Simulation summary

Formula & Symmetry & Case & Functional & Remark & Formation energy [eV] \\
\hline
Ba$_{2}$ScTiO$_{6}$ & Fm-3m, cubic & neutral oxygen vacancy, relative to the pure elements, supercell of 30 atoms & GGA-PBEsol & doubtful & 0.2 \\